CsK(BH4)2 [R-3m] by r2SCAN → formation energy -0.46 eV per atom
triclinic C₁₀H₈F₃LiN₄O [P1̄] by r2SCAN+rVV10 → elastic constant (C44) 3.9 GPa, elastic constant (C55) 9.6 GPa, elastic constant (C66) 6.5 GPa, elastic constant (C14) 0.6 GPa, elastic constant (C15) -7.8 GPa, elastic constant (C16) -0.4 GPa
triclinic LaCuPuS₄ [P1̄] by r2SCAN → magnetisation 0.39 T
orthorhombic Ba₂AlSi [Amm2] by r2SCAN (remark: metallic, and in good metals electrons carry most of the heat) → electronic thermal conductivity by Wiedemann Franz at 300 K (PBEsol) 4.6 W/(m K), bulk over shear modulus 1.54, longitudinal sound speed 3.69 km/s, transverse sound speed 2.17 km/s, mean sound speed 2.41 km/s, Debye temperature 220 K, minimum lattice thermal conductivity 0.42 W/(m K)